{"formula": "Mn2IrAu", "sg": "P4/mmm", "case": "(110)-oriented surface, slab thickness = 5.9 Å", "xc": "DFT (PBEsol)", "remark": "not the ground state", "work function Φ [eV]": 4.81}
{"formula": "PdNi", "case": "film, in (100) orientation,, approximately 13 Å thick, {111} in cubic notation, with copper replacing the outermost palladium", "xc": "vdW-DF-C09", "work function Φ [eV]": 4.79}
{"formula": "PtPd", "sg": "C2/m", "case": "(100)-oriented surface, slab thickness = 4.6 Å", "xc": "DFT (PBE)", "work function Φ [eV]": 5.46}
{"formula": "TaSnSe4", "sg": "P2/m", "case": "2D sheet, 1-layer slab", "xc": "PBE+D3(BJ)", "work function Φ [eV]": 5.31}
{"formula": "CaNiZnP2", "sg": "I-4m2", "case": "(100)-oriented surface, slab thickness = 5.8 Å", "xc": "r2SCAN meta-GGA", "work function Φ [eV]": 4.19}
{"formula": "MoPt2-type VNi2", "case": "(001)-oriented surface, slab thickness = 11.1 Å", "xc": "r2SCAN meta-GGA", "work function Φ [eV]": 4.99}
{"formula": "B20 FeSi", "case": "(001)-oriented surface, slab thickness = 8.9 Å", "xc": "DFT (PBE)", "remark": "doubtful", "work function Φ [eV]": 4.56}
{"formula": "ZrB12", "sg": "Fm-3m", "case": "(001) surface, 3.7 Å film", "xc": "DFT (PBE)", "work function Φ [eV]": 5.93}
{"formula": "RuPdSi2", "sg": "P21", "case": "(001)-oriented surface, slab thickness = 9.4 Å", "xc": "DFT (PBEsol)", "work function Φ [eV]": 4.82}
{"formula": "tetragonal SnP", "case": "(100)-oriented surface, slab thickness = 11.5 Å", "xc": "r²SCAN+D3(BJ)", "work function Φ [eV]": 4.84}
{"formula": "FeCo2Pt", "sg": "Pmmm", "case": "(110)-oriented surface, slab thickness = 8.4 Å", "xc": "DFT (PBEsol)", "work function Φ [eV]": 5.21}
{"formula": "ScSbSeTe2", "case": "Pb(Sb) in a sheet, 1 of 7 replaced", "xc": "DFT (PBEsol)", "remark": "doubtful", "work function Φ [eV]": 5.05}
{"formula": "RhPt", "sg": "R-3m", "case": "(11-20)-oriented surface, slab thickness = 5.4 Å", "xc": "DFT (PBEsol)", "work function Φ [eV]": 5.20}
{"formula": "Cu2Sb", "sg": "P4/nmm", "case": "(100) surface, 8.1 Å film", "xc": "DFT (PBE)", "work function Φ [eV]": 4.66}
{"formula": "Au3AgIn", "sg": "P3m1", "case": "(11-20)-oriented surface, slab thickness = 4.6 Å", "xc": "DFT-LDA", "work function Φ [eV]": 5.09}
{"formula": "ZrVS4", "case": "2D sheet", "xc": "r2SCAN meta-GGA", "work function Φ [eV]": 6.30}